hybrid DFT (HSE06) predicts that C40 WSi2 (-2% biaxial strain in the (11-20) plane) has a calculated band gap of 0.3 eV. Experiment gives WSi2 (hexagonal, P6222) a band gap of 0.4 eV (film, resistivity vs temperature).